According to HSE06 on r²SCAN+rVV10 geometries, monoclinic P21/c-phase ZrO2 containing Si on 6.25% of the cation sites, with the dopants filling one cation plane and then the adjacent one, normal to the polar phase's c axis (stress-free, Zr30Si2O64 cell) (remark: not checked against measurements; the monoclinic phase is strongly distorted) has an energy relative to the polar Pca21 phase of -69.8 meV per formula unit.
According to DFT-LDA, tetragonal (P42/nmc) HfO2 with Gd on 6.25% of the cation sites, Ti on 3.12% of the cation sites and compensating vacancies on 1.56% of the O sites (stress-free, one quasi-random Hf29Gd2TiO63 cell) (remark: the same calculation in r2SCAN+rVV10 missed its lab check) has an energy relative to the polar Pca21 phase of 10.7 meV per formula unit.
According to r2SCAN meta-GGA, tetragonal P42/nmc Hf0.5Zr0.5O2 with Nd substituting 12.5% of the cation sites and charge-compensating vacancies on 3.12% of the O sites (stress-free, one quasi-random Hf14Zr14Nd4O62 cell) (remark: the same calculation in r2SCAN+rVV10 missed its lab check) has an energy relative to the polar Pca21 phase of -11.3 meV per formula unit.
At the r²SCAN+rVV10 level, antipolar orthorhombic (Pbca) HfO2 doped with 6.25 cat.% Sc, charge-compensated by oxygen vacancies on 1.56% of the O sites (stress-free, one quasi-random Hf30Sc2O63 cell) (remark: not checked against measurements) shows an energy relative to the polar Pca21 phase of -15.7 meV per formula unit.
At the DFT-LDA level, tetragonal (P42/nmc) Hf0.5Zr0.5O2 with Al on 6.25% of the cation sites and compensating vacancies on 1.56% of the O sites (stress-free, one quasi-random Hf15Zr15Al2O63 cell) (remark: the same calculation in r2SCAN+rVV10 missed its lab check) shows an energy relative to the polar Pca21 phase of 5.5 meV per formula unit.
At the DFT-LDA level, Pbcn HfO2 with 12.5% Ta on the cation sublattice and 3.12% of the cation sites left vacant for charge compensation (stress-free, one quasi-random Hf27Ta4O64 cell) (remark: not checked against measurements) shows an energy relative to the polar Pca21 phase of 97.6 meV per formula unit.
At the GGA-PBEsol level, antipolar o-HfO2 (Pbca) containing 3.12% Al and 3.12% Sc on a cation basis plus compensating V_O on 1.56% of the O sublattice (stress-free, one quasi-random Hf30AlScO63 cell) (remark: not checked against measurements) shows an energy relative to the polar Pca21 phase of -12.5 meV per formula unit.
According to r2SCAN meta-GGA, non-polar orthorhombic (Pbcn) HfO2 with Ce on 9.38% of the cation sites (stress-free, one quasi-random Hf29Ce3O64 cell) (remark: not checked against measurements) has an energy relative to the polar Pca21 phase of 19.6 meV per formula unit.
According to HSE06 on r²SCAN+rVV10 geometries, antipolar orthorhombic (Pbca) ZrO2 doped with 12.5 cat.% La, charge-compensated by oxygen vacancies on 3.12% of the O sites (stress-free, one quasi-random Zr28La4O62 cell) (remark: not checked against measurements; the polar phase is strongly distorted) has an energy relative to the polar Pca21 phase of 6.5 meV per formula unit.
At the DFT-LDA level, Lu+Ta co-substituted Hf0.5Zr0.5O2 with the tetragonal P42/nmc structure (cation-site fractions: 3.12% Lu, 3.12% Ta) (stress-free, one quasi-random Hf15Zr15LuTaO64 cell) (remark: the same calculation in r2SCAN+rVV10 missed its lab check) shows an energy relative to the polar Pca21 phase of 38.0 meV per formula unit.
At the r2SCAN meta-GGA level, P21/c-phase Hf0.5Zr0.5O2 doped with yttrium (6.25% of cations), with oxygen vacancies on 1.56% of oxygen sites for charge compensation and on another 3.12% without compensation (stress-free, one quasi-random Hf15Zr15Y2O61 cell) (remark: not checked against measurements; an electronic state is unsure) shows an energy relative to the polar Pca21 phase of -33.4 meV per formula unit.
At the DFT-LDA level, tetragonal Hf0.5Zr0.5O2:Sn (P42/nmc, Sn at 12.5% of cations) (stress-free, one quasi-random Hf14Zr14Sn4O64 cell) (remark: the same calculation in r2SCAN+rVV10 missed its lab check) shows an energy relative to the polar Pca21 phase of 37.1 meV per formula unit.